Simulation summary

MACE-MPA-0 (machine-learned potential) gives Pb3 Si3 Sn2 in P3m1, #156 a bulk modulus of 41 GPa.
SevenNet-0+D3(BJ) (machine-learned potential) gives F4 K1 Mn1 Rb1 in I4mm, #107 a bulk modulus of 39 GPa.